With ωB97M-V//ωB97X-D3(BJ), we obtain for gaseous TiCpF⁺ (cation of: (cyclopentadienyl)fluorotitanium) a multiplicity of the most stable spin state of 2. Calculations on gaseous MoH(N(CH3)2)3 with ωB97M-V//ωB97X-D3(BJ) yield a lowest-energy spin multiplicity of 3.